{"compound": "HfSiC2", "space_group": "P3m1", "method": "hybrid DFT (HSE06)", "calculated electronic band gap [eV]": 1.91}